First-principles data

Within WC, Al₂GaB₆ (R3̄m, #166) (remark: doubtful: it includes the strain energy of another functional's geometry) is found to have an energy of mixing ΔE_mix (reference states: AlB₂ and GaB₂, both in space group P6/mmm) of 13.05 meV/atom.